Simulation summary

[ωB97M-V//ωB97X-D3(BJ)] the gas-phase ion-pair formation e⁻ + TaF4(NHtBu) → TaF3(NHtBu)⁺ + F⁻ + e⁻ (remark: not checked against measurements): minimum energy thermochemically required for the reaction at 0 K = 9.07 eV
[PBE0-D3(BJ)//ωB97X-D3(BJ)] gas-phase dissociative ionization e⁻ + BMe2(OH2) → BMe(OH2)⁺ + CH3 + 2 e⁻ (remark: not checked against measurements): minimum energy thermochemically required for the reaction at 0 K = 9.60 eV
[CCSD(T)//ωB97X-D3(BJ)] gas-phase dissociative electron attachment e⁻ + BH2(tBu) → BH2⁻ + tBu (remark: not checked against measurements; a ground state's spin is unsure): minimum energy thermochemically required for the reaction at 0 K = 3.84 eV
[PBE0-D3(BJ)//ωB97X-D3(BJ)] gas-phase dissociative electron attachment e⁻ + nacnac → CH3NC(CH3)CHC(CH3)NCH2 + H⁻, parent molecule: the neutral radical of the N,N'-dimethyl-2,4-pentanediiminato ligand (remark: not checked against measurements): minimum energy thermochemically required for the reaction at 0 K = 1.62 eV
[ωB97M-V//ωB97X-D3(BJ)] gas-phase dissociative electron attachment e⁻ + BMe(PH3) → B(PH3)⁻ + CH3 (remark: not checked against measurements; a ground state's spin is unsure): minimum energy thermochemically required for the reaction at 0 K = 2.96 eV
[B2GP-PLYP-D3(BJ)//ωB97X-D3(BJ)] reaction Sb(SH)2(g) + e⁻ → Sb(SH)⁺(g) + SH(g) + 2e⁻ (remark: not checked against measurements): minimum energy thermochemically required for the reaction at 0 K = 10.24 eV
[B2GP-PLYP-D3(BJ)//ωB97X-D3(BJ)] gas-phase dissociative electron attachment e⁻ + SiF3(OiPr) → SiF3⁻ + OiPr (remark: not checked against measurements): minimum energy thermochemically required for the reaction at 0 K = 3.17 eV
[r2SCAN-D4//ωB97X-D3(BJ)] the gas-phase dissociative ionization e⁻ + AlH2(iPr) → AlH(iPr) + H⁺ + 2 e⁻ (remark: not checked against measurements): minimum energy thermochemically required for the reaction at 0 K = 16.99 eV